Simulation summary

Calculations on the breaking of the Zr-O bond in a cluster model of ZrO$_{2}$, Zr(OH)$_{3}$-OZr(OH)$_{3}$, on reaction with Cl⁻ in the aqueous phase (extra explicit waters: 3, etchant: 1 M, path: new group binds to the metal first) with PBE0-D3(BJ)/SMD//B3LYP-D4 (remark: this method missed its lab check; the metal has fewer neighbors than in many solids, so may react far more easily than its film; the metal may hold too few waters; ωB97M-V's barriers on metals are below measured ones; forms with a further bridge, which can be much lower, were left out) yield a ΔG‡ at 25 °C (maximum rise in G from the reactants or any prior minimum) of 44.9 kJ mol⁻¹ and a base-10 logarithm of the per-bond Eyring rate in s⁻¹ at 25 °C and an etchant concentration of 1 mol L⁻¹ of 4.9.
Calculations on the aqueous cleavage of the Si-O bond of SiF3-OSO2OH (a cluster model of SiO2 in sulfuric acid) by water (helped by H3PO4) (associative attack at 1 molar etchant, with 3 more water molecules included explicitly) with LC-ωPBE-D3(BJ)/SMD//B3LYP-D4 (remark: this method missed its lab check; a lower path may exist) yield a Gibbs free energy barrier at 25 °C (largest rise from the reactants or any preceding minimum, including off-path minima) of 36.1 kJ mol⁻¹ and a base-10 logarithm of the per-bond Eyring rate in s⁻¹ at 25 °C and an etchant concentration of 1 mol L⁻¹ of 6.5.
With ωB97M-V/SMD//B3LYP-D4, we obtain for the aqueous cleavage of the Si-O bond of SiF2-O in the ring SiF2O(SiH2O)4 (a cluster model of SiO2) by acid hydrolysis with H3O⁺ (1 M etchant, 3 more waters treated explicitly, associative channel, distinct from the lowest-lying path found) (remark: this method missed its lab check; probably too high, as the hydronium must stay beside the bond) a ΔG‡ at 25 °C (maximum rise in G from the reactants or any prior minimum) of 78.4 kJ mol⁻¹.
With ωB97M-V/SMD//B3LYP-D4, we obtain for the aqueous cleavage of the Si-Si bond of SiH3-SiH3 (a cluster model of silicon) by F⁻ with NH4⁺ (3 further explicit waters, etchant at 1 mol/L, its parts already together, a second alternative to the lowest path found, associative path) (remark: this method missed its lab check) a ΔG‡ at 25 °C (maximum rise in G from the reactants or any prior minimum) of 101.7 kJ mol⁻¹.
Calculations on the aqueous cleavage of the Ge-Si bond of GeH-Si at a corner of a ten-atom cage cut from silicon and capped with H, as on a (111) face, with Si elsewhere (a cluster model of SiGe) by F⁻ (3 additional explicit water molecules, 1 M etchant, direct pathway without adduct formation) with LC-ωPBE-D3(BJ)/SMD//B3LYP-D4 (remark: this method missed its lab check; ωB97M-V's barriers for Ge and SiGe are far above those from measured etch rates) yield a ΔG‡ at 25 °C (maximum rise in G from the reactants or any prior minimum) of 189.9 kJ mol⁻¹ and a base-10 logarithm of the per-bond Eyring rate in s⁻¹ at 25 °C and an etchant concentration of 1 mol L⁻¹ of -20.5.
Calculations on the aqueous SiHF-Si + H2O reaction (Si–Si cleavage, (100)-like edge of the H-capped Si10 cage) (associative route in pure H₂O, 3 explicit waters in addition to the reactants) with ωB97M-V/SMD//B3LYP-D4 (remark: this method missed its lab check) yield a ΔG‡ at 25 °C (maximum rise in G from the reactants or any prior minimum) of 72.9 kJ mol⁻¹ and a base-10 logarithm of the per-bond Eyring rate (s⁻¹) in neat water at 25 °C of 0.0.
With ωB97M-V/C-PCM//B3LYP-D4, we obtain for water-induced Ga–Sb bond scission in aqueous GaCl$_{2}$(H$_{2}$O)-SbH$_{2}$ (a molecular model of GaSb) (+3 explicit H2O, pure H2O, hydrolysis) (remark: this method missed its lab check; the metal has fewer neighbors than in many solids, so may react far more easily than its film; the metal may hold too few waters; ωB97M-V's barriers on metals are below measured ones) a ΔG‡ at 25 °C (maximum rise in G from the reactants or any prior minimum) of 108.6 kJ mol⁻¹ and a base-10 logarithm of the per-bond Eyring rate (s⁻¹) in neat water at 25 °C of -6.2.
With LC-ωPBE-D3(BJ)/SMD//B3LYP-D4, we obtain for the aqueous cleavage of the Zn-O bond of Zn(OH)(H2O)2-OZn(OH)(H2O)2 (a cluster model of an oxide of In, Ga, Zn or Sn, such as IGZO or ITO) by oxalic acid (extra explicit waters: 3, etchant: 1 M, path: new group binds to the metal first) (remark: this method missed its lab check; the metal has fewer neighbors than in many solids, so may react far more easily than its film; the metal may hold too few waters; ωB97M-V's barriers on metals are below measured ones; forms with a further bridge, which can be much lower, were left out) a ΔG‡ at 25 °C (maximum rise in G from the reactants or any prior minimum) of 22.2 kJ mol⁻¹ and a base-10 logarithm of the per-bond Eyring rate in s⁻¹ at 25 °C and an etchant concentration of 1 mol L⁻¹ of 8.9.
Calculations on hydrolytic cleavage of the silicon–carbon bond in SiF$_{3}$-CH$_{2}$SiH$_{3}$ (a molecular model for SiC or SiCO) by H$_{3}$O⁺ in aqueous acid (associative attack at 1 molar etchant, with 3 more water molecules included explicitly) with PBE0-D3(BJ)/SMD//B3LYP-D4 (remark: this method missed its lab check; probably too high, as the hydronium must stay beside the bond) yield a ΔG‡ at 25 °C (maximum rise in G from the reactants or any prior minimum) of 179.7 kJ mol⁻¹ and a base-10 logarithm of the per-bond Eyring rate in s⁻¹ at 25 °C and an etchant concentration of 1 mol L⁻¹ of -18.7.
With r2SCAN-D4/SMD//B3LYP-D4, we obtain for the aqueous cleavage of the Si-H bond of Si(SiH3)(PH2)(OH)-H (a cluster model of silicon with phosphorus) by OH⁻ (associative attack at 1 molar etchant, with 3 more water molecules included explicitly) (remark: this method missed its lab check) a ΔG‡ at 25 °C (maximum rise in G from the reactants or any prior minimum) of 55.3 kJ mol⁻¹ and a base-10 logarithm of the per-bond Eyring rate in s⁻¹ at 25 °C and an etchant concentration of 1 mol L⁻¹ of 3.1.
Calculations on Ga-N bond breaking by HCl(aq) in GaN modeled as a GaCl$_{2}$(H$_{2}$O)-NH$_{2}$ cluster (3 more waters included explicitly, 1 mol dm⁻³ etchant with its components already associated, metal first takes up the new ligand) with PBE0-D3(BJ)/SMD//B3LYP-D4 (remark: this method missed its lab check; the metal has fewer neighbors than in many solids, so may react far more easily than its film; the metal may hold too few waters; ωB97M-V's barriers on metals are below measured ones) yield a ΔG‡ at 25 °C (maximum rise in G from the reactants or any prior minimum) of 50.9 kJ mol⁻¹ and a common logarithm of the transition-state theory (TST) rate per bond per second with 1 molar pre-associated etchant at 25 °C of 3.9.
Calculations on HF-assisted hydrolysis of the Si–O bond in the SiO$_{2}$ cluster model SiF$_{3}$-OSiH$_{3}$ in aqueous solution (1 M etchant, 3 more waters treated explicitly, associative channel, distinct from the lowest-lying path found) with r2SCAN-D4/SMD//B3LYP-D4 (remark: this method missed its lab check) yield a ΔG‡ at 25 °C (maximum rise in G from the reactants or any prior minimum) of 55.5 kJ mol⁻¹.
Calculations on the aqueous oxidation of the Si-Si bond of SiF-Si across the dimer of a nine-atom cage cut from Si(100) and capped with H (a cluster model of silicon) by HO2⁻ (explicit solvation by 3 extra waters, 1 molar etchant, oxidation in more than one elementary step) with r2SCAN-D4/SMD//B3LYP-D4 (remark: this method missed its lab check) yield a Gibbs free energy barrier at 25 °C (largest rise from the reactants or any preceding minimum, including off-path minima) of 45.5 kJ mol⁻¹ and a base-10 logarithm of the per-bond Eyring rate in s⁻¹ at 25 °C and an etchant concentration of 1 mol L⁻¹ of 4.8.
With ωB97M-V/C-PCM//B3LYP-D4, we obtain for the Si-N hydrolysis reaction, assisted by H$_{2}$PO$_{4}$⁻, in aqueous etching of silicon nitride (modeled as a Si(NH$_{2}$)$_{2}$F-NHSiH$_{3}$ cluster) (associative attack at 1 molar etchant, with 3 more water molecules included explicitly) (remark: this method missed its lab check; ωB97M-V's Si-N barriers are far below those from measured etch rates) a ΔG‡ at 25 °C (maximum rise in G from the reactants or any prior minimum) of 39.3 kJ mol⁻¹ and a base-10 logarithm of the per-bond Eyring rate in s⁻¹ at 25 °C and an etchant concentration of 1 mol L⁻¹ of 5.9.
Calculations on the aqueous cleavage of the Si-O bond of Si(OSi(OH)3)F2-OSi(OH)3 (a cluster model of SiO2) by F⁻ (1 M etchant, 3 more waters treated explicitly, associative channel, distinct from the lowest-lying path found) with PBE0-D3(BJ)/SMD//B3LYP-D4 (remark: this method missed its lab check) yield a ΔG‡ at 25 °C (maximum rise in G from the reactants or any prior minimum) of 62.7 kJ mol⁻¹.
Calculations on Ge-O bond breaking by HF(aq) in GeO$_{2}$ modeled as a Ge(OH)$_{3}$-OGeH$_{3}$ cluster (associative attack at 1 molar etchant, with 3 more water molecules included explicitly) with ωB97M-V/C-PCM//B3LYP-D4 (remark: this method missed its lab check) yield a ΔG‡ at 25 °C (maximum rise in G from the reactants or any prior minimum) of 49.4 kJ mol⁻¹ and a base-10 logarithm of the per-bond Eyring rate in s⁻¹ at 25 °C and an etchant concentration of 1 mol L⁻¹ of 4.1.